Computed values

With r2SCAN+rVV10, we obtain for a (110)-oriented surface of NiHfGe [No. 216] (10.2-Å-thick slab) a surface energy of 2.63 J/m2.

With r2SCAN+SOC, we obtain for a (001)-oriented surface of Au3Pd2La2 [No. 12] (13.4-Å-thick slab) a surface energy of 1.19 J/m2.

With HSEsol+SOC, we obtain for the (11-20) surface of TaNb2C2 [R-3m] (6.3 Å film) (remark: doubtful: it includes the strain energy of another functional's geometry) a surface energy of 3.71 J/m2.

With DFT (r2SCAN), we obtain for a (10-11)-oriented surface of Cu8Ag [No. 148] (7.6-Å-thick slab) a surface energy of 1.82 J/m2.

Calculations on a (100)-oriented surface of Fe2Y3B2N3 [No. 139] (5.1-Å-thick slab) with hybrid DFT (HSE06) (remark: doubtful: it includes the strain energy of another functional's geometry) yield a surface energy of 2.15 J/m2.

Calculations on a (110)-oriented surface of Ni2Pt3Co2Fe [No. 99] (9.4-Å-thick slab) with r2SCAN+rVV10 (remark: doubtful: it includes the strain energy of another functional's geometry) yield a surface energy of 2.55 J/m2.

With PET-MAD-S 1.6 (machine-learned potential), we obtain for a (100)-oriented surface of Ti2Sc2Ge2N [No. 139] (8.0-Å-thick slab) a surface energy of 1.76 J/m2.

Calculations on a (0001)-oriented surface of Rh2Cr [No. 194] (6.4-Å-thick slab) with DFT (PBEsol) yield a surface energy of 1.72 J/m2.

Calculations on a (110)-oriented surface of Zn3AuIr2 [No. 123] (8.7-Å-thick slab) with DFT (PBEsol) yield a surface energy of 1.65 J/m2.

With DFT (PBEsol), we obtain for a (101)-oriented surface of Be2BaN2 [No. 140] (9.3-Å-thick slab) a surface energy of 1.05 J/m2.

With DFT (LDA), we obtain for the (110) surface of Sr4O3F2 [C2/m] (10.2 Å film) (remark: doubtful: it includes the strain energy of another functional's geometry) a surface energy of 1.23 J/m2.

Calculations on a (100)-oriented surface of Os2YSi2 [No. 139] (8.2-Å-thick slab) with DFT (PBEsol) yield a surface energy of 2.66 J/m2.

Calculations on a (11-20)-oriented surface of ScLaSe2 [No. 166] (11.9-Å-thick slab) with DFT (r2SCAN) yield a surface energy of 0.87 J/m2.

Calculations on a (001)-oriented surface of CdPb4S5 [No. 87] (11.7-Å-thick slab) with DFT (LDA) (remark: doubtful: it includes the strain energy of another functional's geometry) yield a surface energy of 0.26 J/m2.

Calculations on the (100) surface of AgCu5 [Cmmm] (10.9 Å film) with BEEF-vdW (remark: doubtful: it includes the strain energy of another functional's geometry) yield a surface energy of 1.17 J/m2.

Calculations on the (010) surface of Ru3GaAl2 [Cmmm] (6.3 Å film) with DFT (PBEsol) yield a surface energy of 2.55 J/m2.

Calculations on a (100)-oriented surface of HgPdCs2Cl6 [No. 139] (7.4-Å-thick slab) with PET-OMAD-S+D3(BJ) (machine-learned potential) yield a surface energy of 0.34 J/m2.

Calculations on a (11-20)-oriented surface of KFrCl2 [No. 166] (7.0-Å-thick slab) with PET-MAD-S 1.6+D3(BJ) (machine-learned potential) yield a surface energy of 0.27 J/m2.

Calculations on the (11-20) surface of MgCd4Te5 [R3m] (9.2 Å film) with PBEsol+D3 (remark: doubtful: it includes the strain energy of another functional's geometry) yield a surface energy of 0.44 J/m2.

With DFT (PBEsol), we obtain for a (11-20)-oriented surface of Cd4NaP3 [No. 166] (4.3-Å-thick slab) a surface energy of 0.53 J/m2.

With DFT (PBEsol), we obtain for a (100)-oriented surface of cesium tetrachloroaluminate (CsAlCl4) [No. 62] (5.8-Å-thick slab) a surface energy of 0.05 J/m2.

With hybrid DFT (HSE06), we obtain for a (100)-oriented surface of GaZrSe [No. 129] (9.1-Å-thick slab) (remark: doubtful: it includes the strain energy of another functional's geometry) a surface energy of 1.45 J/m2.

Calculations on a (100)-oriented surface of CuAgF3 [No. 62] (8.3-Å-thick slab) with SevenNet-l3i5 (machine-learned potential) yield a surface energy of 0.16 J/m2.

Calculations on a (110)-oriented surface of Zn2CuRu [No. 225] (8.3-Å-thick slab) with DFT (PBEsol) yield a surface energy of 1.68 J/m2.

Calculations on the (001) surface of IrNi2 [I4/mmm] (20.6 Å film) with PET-OMAD-S (machine-learned potential) yield a surface energy of 2.27 J/m2.

Calculations on a (110)-oriented surface of titanium dioxide-II (3.5-Å-thick slab) with r2SCAN+rVV10 yield a surface energy of 1.00 J/m2. Measurements on TiO2 (rutile, P42/mnm) find a mean surface energy of 2.2 J/m² (anhydrous surface).

With DFT (PBEsol), we obtain for a (100)-oriented surface of PdGeBi [No. 12] (17.5-Å-thick slab) a surface energy of 0.62 J/m2.

Calculations on the (110) surface of Sc2SbTe [P4/mmm] (8.7 Å film) with DFT (r2SCAN) yield a surface energy of 0.47 J/m2.

Calculations on a (10-10)-oriented surface of Al6RuSi2 [No. 189] (5.8-Å-thick slab) with DFT (PBEsol) yield a surface energy of 1.09 J/m2.

With DFT (r2SCAN), we obtain for a (001)-oriented surface of Cu3Ag [No. 74] (14.8-Å-thick slab) a surface energy of 1.12 J/m2.

With HISS, we obtain for the (010) surface of Ca3YZr2N6 [C2/m] (10.0 Å film) (remark: doubtful: it includes the strain energy of another functional's geometry) a surface energy of 2.07 J/m2.

Calculations on a (110)-oriented surface of In3PtSc4 [No. 123] (4.6-Å-thick slab) with DFT (r2SCAN) yield a surface energy of 1.05 J/m2.